Simulation summary

HSE06 on r2SCAN geometries gives an O atom (neighbours Ga at 1.93 Å (which has 4 O), Zn at 1.93 Å (4 O), In at 2.10 Å (5 O), Zn at 2.34 Å (5 O); H at 2.04 Å; 1.78 Å from the defect) at an O vacancy holding one H (charge -1; as H on metal; the missing O was bonded to 1 In, 1 Ga and 2 Zn; nearest metals Ga at 1.2 Å, Ga at 1.7 Å, Ga at 2.8 Å, Zn at 3.0 Å and In at 3.3 Å) in a-InGaZnO4 model prepared by cooling at 3 K/ps (remark: such values missed their lab check; a learned potential made the glass; it may ionize in a larger cell; metals trap two of the electrons, and in HSE06 such forms are almost never as stable as charge +1) a nuclear quadrupole coupling constant C_Q of ¹⁷O of 4.17 MHz and a quadrupolar asymmetry parameter ηQ of 0.67.